Simulation summary

- the reaction Zn(C2H5)* + MoOF4* → Zn(C2H5)F* + MoOF3* on Mo(110): harmonic transition-state theory on r2SCAN+rVV10//rev-vdW-DF2 (remark: the same calculation in rev-vdW-DF2 missed its lab check on barriers; only an estimate, as no saddle converged) log10 of the site-normalized forward rate constant in s⁻¹ at unit coverages, 200 °C 1.7, log10 of the site-normalized forward rate constant in s⁻¹ at unit coverages, 300 °C 3.8, log10 of the site-normalized forward rate constant in s⁻¹ at unit coverages, 400 °C 5.2, log10 of the site-normalized backward rate constant in s⁻¹ at unit coverages, 300 °C 2.6
- formation of MoO(NH)(OH)* and H* from MoO(NH2)(OH)* on the Mo/N-terminated β-Mo2N(001) slab: harmonic transition-state theory on r2SCAN+rVV10//rev-vdW-DF2 (remark: the same calculation in rev-vdW-DF2 missed its lab check on barriers; the program warned about an electronic state) log10 of the forward rate coefficient in s⁻¹ at 200 °C -1.5, log10 of the forward rate coefficient in s⁻¹ at 300 °C 1.1, log10 of the forward rate coefficient in s⁻¹ at 400 °C 3.0, log10 of the site-normalized backward rate constant in s⁻¹ at unit coverages, 300 °C 0.5
- dissociation of adsorbed H2O into adsorbed OH and H on W(110): harmonic transition-state theory on r2SCAN+rVV10//rev-vdW-DF2 (remark: the same calculation in rev-vdW-DF2 missed its lab check on barriers) log10 of the forward rate coefficient in s⁻¹ at 200 °C 9.3, log10 of the forward rate coefficient in s⁻¹ at 300 °C 9.8, log10 of the forward rate coefficient in s⁻¹ at 400 °C 10.2, log10 of the site-normalized backward rate constant in s⁻¹ at unit coverages, 300 °C -3.3, reactive sticking coefficient at 300 °C (log10) 0.0
- surface reaction cyclo[CH2CHCHCHCHCH](ads) → C6H6(ads) + H(ads) on Rh(111): harmonic transition-state theory on rev-vdW-DF2 (remark: this method missed its lab check on barriers) log10 of the forward rate coefficient in s⁻¹ at 200 °C 10.4, log10 of the forward rate coefficient in s⁻¹ at 300 °C 10.8, log10 of the forward rate coefficient in s⁻¹ at 400 °C 11.2, log10 of the site-normalized backward rate constant in s⁻¹ at unit coverages, 300 °C 4.7